{"compound": "Pd2CuGa", "space_group": "I4/mmm", "method": "DFT (r2SCAN)", "modulus of rigidity (G) [GPa]": 60, "Young's modulus E [GPa]": 160}